First-principles data

According to BEEF-vdW, rhombohedral SnSe [R-3m] (remark: doubtful: it relaxed to a cell whose proportions differ from the given one's by over 8%) has a minimum optical phonon frequency ω_min at the Γ point (imaginary modes negative) of 41.93 cm-1.